DFT results

In2Ga3Sb5 (P1), neutral In vacancy (site 1 of 2), 30-atom cell | r²SCAN+D3(BJ)-ATM (remark: doubtful: the moment doesn't fit the electron count, so bands are partly filled on this k-mesh) | net spin moment of the cell 0.778 μB | largest spin moment on one atom 0.093 μB
InGa3Se4 (P3m1, trigonal), neutral In vacancy (VIn), 32-atom supercell | PBE0 (remark: doubtful) | net spin moment of the cell 1 μB
RhAlO3 (P63/mmc, hexagonal), N-for-O substitution (NO) (4-fold site), 5.56% N-doped | DFT-PBEsol | net spin moment of the cell 0.997 μB | largest spin moment on one atom 0.168 μB
CdAlGaS4 (P2, monoclinic), Bi-for-Cd substitution (BiCd) (site 2 of 2), site fraction 1/4 | WC (remark: doubtful) | net spin moment of the cell 0.178 μB | largest spin moment on one atom 0.095 μB
PtNi3 (Cmmm, orthorhombic), Cu-for-Ni substitution (CuNi) (next to 8 Ni and 4 Pt), 16.7% Cu-doped | DFT-PBEsol (remark: doubtful) | net spin moment of the cell 3.5 μB
Si3GeO8 (Cmmm, orthorhombic), neutral Si vacancy (VSi) (site 1 of 2), 24-atom supercell | revPBE (remark: doubtful: the moment doesn't fit the electron count, so bands are partly filled on this k-mesh) | net spin moment of the cell 3.656 μB | largest spin moment on one atom 0.333 μB
zincblende AlN, S-for-N substitution (SN), site fraction 1/27 | DFT-PBEsol (remark: doubtful) | net spin moment of the cell 0.332 μB | largest spin moment on one atom 0.001 μB
BeBr2 (Ibam), Se substituting for Br, 1 in 20 | optB88-vdW | net spin moment of the cell 1 μB | largest spin moment on one atom 0.478 μB
Cs6ZnSnS6 (Cm, monoclinic), Cl-for-S substitution (ClS) (site 2 of 4), site fraction 1/12 | DFT-PBEsol | net spin moment of the cell 0.999 μB | largest spin moment on one atom 0.239 μB
In2AlPAs2 (P3m1, trigonal), Sn-for-In substitution (SnIn) (next to 1 As and 3 P), site fraction 1/8 | DFT-PBE (remark: doubtful) | net spin moment of the cell 0.271 μB | largest spin moment on one atom 0.039 μB
NaLiS2 (P3m1), neutral Li vacancy (site 2 of 4), 48-atom cell | DFT-PBE (remark: doubtful: the moment doesn't fit the electron count, so bands are partly filled on this k-mesh) | net spin moment of the cell 0.802 μB | largest spin moment on one atom 0.049 μB
Pb2STe (R-3m), Bi substituting for Te, 1 in 7 | DFT-HSE06 (remark: doubtful) | net spin moment of the cell 1 μB | largest spin moment on one atom 0.100 μB
SnSi2CGe2 (P3m1, trigonal), As-for-Ge substitution (AsGe) (3-fold site), at a (0001) biaxial strain of -2% (ordered structure's axes), site fraction 1/8 | DFT (LDA) (remark: doubtful) | net spin moment of the cell 0.000 μB | largest spin moment on one atom 0.000 μB
Fe2PdNiSb12 (P-1), neutral Ni-on-Fe antisite (site 1 of 2), 32-atom cell | DFT-PBEsol | net spin moment of the cell 0.062 μB | largest spin moment on one atom 0.020 μB
Sc3InN4 (I4/mmm, tetragonal), neutral In vacancy (VIn), 32-atom supercell | DFT-r2SCAN (remark: doubtful) | net spin moment of the cell 0.362 μB | largest spin moment on one atom 0.053 μB
TiV3O8 (Cm, monoclinic), neutral vanadium vacancy (Vac_V) (11-fold site), 36-atom supercell | HSEsol | net spin moment of the cell 4 μB | largest spin moment on one atom 1.054 μB
SiO2 (C2), Ag substituting for Si (site 2 of 4), 25% Ag | DFT-r2SCAN | net spin moment of the cell 1 μB | largest spin moment on one atom 0.354 μB
galaxite (MnAl2O4), Bi-for-Mn substitution (BiMn), site fraction 1/8 | AM05 | net spin moment of the cell 4.001 μB | largest spin moment on one atom 4.320 μB
ScIn2AlN4 (C2/m, monoclinic), neutral N self-interstitial (N_i), 32-atom supercell | DFT-PBE | net spin moment of the cell 1 μB | largest spin moment on one atom 0.311 μB
ZrCoBi (F-43m), Fe substituting for Co, 25% Fe | DFT-PBE | net spin moment of the cell 1 μB | largest spin moment on one atom 1.266 μB
C, N on a lattice site (NC) in a sheet, 12.5% N-doped | SCC-DFTB+LJ (tight binding) (remark: doubtful) | net spin moment of the cell 0.000 μB | largest spin moment on one atom 0.000 μB
Sc4YN5 (C2/m), neutral N vacancy (next to 4 Sc and 2 Y), 50-atom cell | r²SCAN+D3(BJ) (remark: doubtful) | net spin moment of the cell 0.000 μB | largest spin moment on one atom 0.000 μB
Sc3In2N5 (R-3m, rhombohedral), neutral Sc vacancy (VSc) (site 1 of 2), 30-atom supercell | DFT-PBEsol (remark: doubtful: the moment doesn't fit the electron count, so bands are partly filled on this k-mesh) | net spin moment of the cell 2.009 μB | largest spin moment on one atom 0.195 μB
Cd6S5Se (P3m1, trigonal), As-for-S substitution (AsS) (site 5 of 5), 6.67% As-doped | PBE+D4 (remark: doubtful: the moment doesn't fit the electron count, so bands are partly filled on this k-mesh) | net spin moment of the cell 0.502 μB | largest spin moment on one atom 0.105 μB